| compound | symmetry | case | method | result | measured |
|---|---|---|---|---|---|
| ZnCdP2O7 | No. 5 | - | r²SCAN | ρ 4.64 g/cm3; E_compound − E_competing phases 9 meV/atom; atomization energy per atom 4.80 eV per atom | - |
| NbBO4 | No. 141 | - | r²SCAN+rVV10 | computed energy gap 3.16 eV | - |
| Zn4B6O13 | No. 217 | - | r²SCAN | formation energy -2.29 eV per atom | - |
| SiO2: α-quartz with 2 C and 1 N added, and 2 O removed, in charge state +1, structure cce59e | - | - | r²SCAN | E − E_start -6.29 eV | - |
| AcPdP | P63/mmc | - | r²SCAN | ρ 8.84 g/cm3; E_compound − E_competing phases -57 meV/atom; atomization energy per atom 5.06 eV per atom; density of states at the Fermi level 0.12 per eV per atom | - |
| AlAsO4 (framework type CAN) at T = 395 K and p = 8 bar | - | 10% SF6 in N2 | VASP (PBE-D3) | selectivity 83.4 | - |
| La4Ba3O9 | No. 164 | - | r²SCAN | ρ 6.32 g/cm3; E_compound − E_competing phases 14 meV/atom; atomization energy per atom 6.29 eV per atom | - |
| MoHfGe | No. 62 | - | r²SCAN | net magnetization 0.00 μB per atom | - |
| orthorhombic germanium monosulfide | No. 62 | - | G0W0@r²SCAN | computed E_g^QP (G₀W₀) 1.86 eV | band gap 1.74 eV (orthorhombic, 4.2 K) |
| Sr4Ca2Se3Cl6 | C2/m | - | GW (G0W0@r²SCAN) | computed energy gap 5.74 eV | - |
| Bi2NiSm | No. 129 | - | r²SCAN | formation energy -0.55 eV per atom | - |
| (010)-oriented LuBa2LiSi2 surface | No. 26 | - | r²SCAN+rVV10 | specific surface energy 0.73 J/m² | - |